1. non-crystalline In-Ga oxide of metal composition In:Ga = 2:1, O atom (neighbours Ga at 1.82 Å (which has 4 O), In at 2.06 Å (6 O), In at 2.06 Å (6 O)), non-defective cell, melt-quench realization 7, spectrum broadened by 1 eV, photon energies calibrated using the experimental ZnO peak: LAK with a full core hole on r2SCAN geometries (remark: not checked against measurements; a learned potential made the glass) O K-edge XAS peak cross-section (1st of 4 peaks) 0.68 Mb, O K-edge XANES peak height (absolute cross section, 2nd of 4 peaks) 0.64 Mb, O K-edge NEXAFS cross section at the 3rd of 4 maxima 0.74 Mb, σ_peak (O K-edge, peak 4 of 4) 0.44 Mb